DFT results

compound, symmetry, system, theory, lowest optical phonon at the zone centre (negative if imaginary) [cm⁻¹]
MnCo2Al, No. 225, +1.6% equibiaxial strain in (001), MACE-MPA-0 (machine-learned potential), 211.9